DFT results

Q: What does r2SCAN meta-GGA give for SrScAgS3 (Cmcm)?
A: The hole conductivity effective mass (directional harmonic mean) is 0.607 m₀.

Task: estimate the rVV10 result for La3N2 (R-3m) (on the lattice of Y3N2).
Answer: calculated band gap Eg 0.00 eV